1. IGZO (P2/m), N–vacancy defect pair (N_{O}–Va_{O}), with its cations ordered, on the O site with 2 Ga + 2 Zn neighbours at a mean 2.03 Å and the O site with 3 In + 1 Zn neighbours at a mean 2.12 Å, net spin 1 μB at charge +2 and 0 μB at charge +1, in a metastable form at charge +1: r²SCAN + one-dimensional multiphonon theory with HSE06 coupling (remark: the pair isn't bound at some charges; such values missed their lab check badly, and real capture can be far faster) electron trapping cross-section at 300 K, direct multiphonon mechanism, trap charge +2 before capture 9.3e-14 cm², direct multiphonon hole capture cross-section at 300 K, charge state +1 2.5e-19 cm²
2. amorphous SiO₂ surface with an OH density of 4.1 nm⁻², etch step (*O)SiF3 + HF(g) → *OH + SiF4(g) (HF breaking the last Si-O back bond; once the site has reacted with 1 HF), at a site where one Si atom starts bonded to F at 1.56, F at 1.57, F at 1.57, O at 1.59 Å, 1.45 nm² cell: rev-vdW-DF2//r²SCAN+rVV10 (remark: r2SCAN+rVV10 missed its lab check on barriers; one patch of a glass that a learned potential made; one site of one small amorphous model; the saddle covers only part of the step; the surface is metastable, as it has a lower form) E_a from the adsorbed state 1.39 eV, transition-state energy relative to the separated reactants 0.70 eV, barrier for the reverse step, starting from the adsorbed products 1.03 eV